Simulation summary

Crystal	System	Functional	Remark	Interatomic distance between the reacting ruthenium and sulfur atoms at the transition state [Å]	Interatomic distance between the reacting ruthenium and carbon atoms at the transition state [Å]
pristine (100) surface of TiN	reaction [C6H5S]* + Ru(tmm)(CO)3 → [C6H5S]Ru(tmm)(CO)2* + CO (Ru(tmm)(CO)3 = tricarbonyl(trimethylenemethane)ruthenium) at a full inhibitor layer of benzenethiol (bound by PhSH → C6H5S* + ½ H2; 2.8 per nm²), 1.78 nm² cell	r2SCAN+rVV10	a spectator ligand has slipped on or left its metal; an unconfirmed saddle	2.45	2.00